First-principles data

## La2Ni3Ga (space group P6_3/mmc)
DFT-PBEsol results
density ρ: 7.43 g/cm^3
energy relative to competing phases: 75 meV atom⁻¹
density of states at the Fermi energy: 0.78 per eV per atom

## Pd5InAl2(101) slab (space group I4/mmm)
DFT-r2SCAN results
workfunction: 4.5 eV

## CaPbZr2O6 (space group P1)
DFT-r2SCAN results
magnetic moment: 0.0 μB/atom

## MgAgAs-type TiPtGe
DFT-HSE06 results
calculated bandgap energy: 1.6 eV

## TiNb5 (space group C2/m), (010) surface
DFT-r2SCAN results
specific surface energy: 2.2 J m-2

## AgAsO3(2-1-13) slab (space group R-3)
DFT-r2SCAN results
specific surface energy: 0.6 J m-2

## BeCdGe2As4 (space group I-4)
DFT-r2SCAN results
density ρ: 5.24 g/cm^3
energy relative to competing phases: 39 meV atom⁻¹
cohesive energy: 3.17 eV per atom

## YPtGe2 (space group Immm)
DFT-r2SCAN results
density ρ: 9.23 g/cm^3
energy relative to competing phases: -9 meV atom⁻¹
cohesive energy: 5.33 eV per atom
density of states at the Fermi energy: 0.27 per eV per atom

## ErZn2 (space group Imma)
DFT-r2SCAN results
remark: 4f moments left out
magnetic moment: 0.0 μB/atom

## NaInS2 (space group I-42d)
strained cells' levels (r2SCAN, without spin-orbit coupling) results
deformation potential Ξ of the conduction band: 2.1 eV

## Ag2HgSnSeS3 (space group Cm)
DFT-r2SCAN results
formation energy from the elements: -0.3 eV per atom

## BaAs2P (space group C2/m)
ensemble Monte Carlo (on r2SCAN's valleys corrected by HSE06) results
remark: with couplings borrowed from higher states
electron velocity roll-off from the peak field E_p to 2E_p: 11 %
maximum of the electron velocity–field curve: 0.79 10⁷ cm/s
electric field to reach 90% of the maximum electron drift velocity: 31 kV/cm
electron drift mobility in the field direction from Monte Carlo simulation: 260 cm²/Vs
average energy per electron in an electric field of 100 kV/cm: 0.398 eV
average electron velocity over the first 50 nm at 100 kV/cm: 1.49 10⁷ cm/s

## Ag2CdSiO4 (space group I-4), (301) surface
DFT-r2SCAN results
specific surface energy: 0.7 J m-2

## Hg2SiF5(10-1) slab (space group P2_1/m)
r2SCAN+rVV10 results
specific surface energy: 0.2 J m-2

## Zn2Sn2As3P (space group C2)
r2SCAN+rVV10 results
bulk modulus K: 68 GPa

## Tm6MnGe2S14 (space group P3)
DFT-r2SCAN results
phonon mean free path at 50% cumulative lattice thermal conductivity at 300 K (BTE, r2SCAN): 39.5 nm
four-phonon scattering rate of heat-carrying phonons normalized to their total rate at 300 K (Boltzmann equation, r2SCAN functional): 5.9 %